Simulation summary

formula	space group	case	functional	work function [eV]	expt.
orthorhombic NdCrB4	Pbam	(110) surface	r²SCAN	3.09	-
Zr2N	P42/mnm	(201) surface	r²SCAN	2.97	-
hexagonal ZrPd2Be3	P6/mmm	(11-21) surface	r²SCAN+rVV10	4.33	-
rhombohedral Ba4O3	R-3m	(01-15) surface	r²SCAN+rVV10	2.62	-
tetragonal Mg2ZnGa	I4/mcm	(411) surface	r²SCAN	3.81	-
hexagonal LaWB4	P6/mmm	(0001) surface	r²SCAN	3.00	-
rhombohedral V2Mo3	R-3m	(12-35) surface	r²SCAN	4.02	-
monoclinic Ta8MoGa2Sn	C2/c	(102) surface	r²SCAN	3.98	-
tetragonal Ba3La2Te10	I4/mmm	(112) surface	r²SCAN+rVV10	4.31	-
orthorhombic CoPt	Pmma	(100) surface	r²SCAN	5.13	-
TaNi2TeSe	Pnma	(001) surface, no spin	r²SCAN+rVV10	4.65	-
ScGa2Al	P4/mmm	(110) surface	r²SCAN	4.10	-
cubic Li2PdAg	Fm-3m	(110) surface	r²SCAN	3.57	-
monoclinic Y4ZrRu2N	C2/c	(311) surface	r²SCAN	2.84	-
Co8Sn	I4/mmm	(211) surface	r²SCAN	4.36	-
ScSe	P63/mmc	(10-10) surface	r²SCAN	3.28	-
orthorhombic CaMg2Rh	Pnma	(011) surface	r²SCAN	2.82	-
trigonal SiC	P3m1	(11-20) surface	r²SCAN	5.01	SiC (alpha, P63mc): work function = 4.6 eV (300 K)
tetragonal ScTe	P4/nmm	(001) surface	r²SCAN+rVV10	3.73	-
L12 TiAl3	-	(111) surface	r²SCAN	4.42	-
orthorhombic Co5B16	Pmma	(001) surface, spin polarisation off	r²SCAN	5.36	-
trigonal Sr2Ni2Cu	P-3m1	(0001) surface, spin polarisation off	r²SCAN	2.96	-
tetragonal LaAlO	P4/nmm	(103) surface	r²SCAN	3.02	-
hexagonal W2OsN	P6_3/mmc	(10-10) surface	r²SCAN	5.14	-